formula; space group; system; theory; remark; result
Sn2O3; R-3; F on O's site; r2SCAN+rVV10 with HSE06 band edges; further charges may be stable; "(+1/-1) CTL above the VBM 1.75 eV; (+1/-1) CTL below the CBM 1.46 eV"
MgZn3O4; Cm; interstitial Mg; HSE; further charges may be stable; "(+2/+1) CTL above the VBM 2.85 eV; (+2/+1) CTL below the CBM 0.22 eV; (+1/0) CTL above the VBM 3.02 eV; (+1/0) CTL below the CBM 0.05 eV"
rhombohedral Al4C3; R-3m; interstitial C; HSE; -; "(0/-1) CTL above the VBM 1.34 eV; (0/-1) CTL below the CBM 0.81 eV; (-1/-2) CTL above the VBM 1.53 eV; (-1/-2) CTL below the CBM 0.63 eV"
ZnCN2; No. 122; point defect P_N; r2SCAN with HSE06 band edges; further charges may be stable; "(+1/0) CTL above the VBM 1.02 eV; (+1/0) CTL below the CBM 3.88 eV"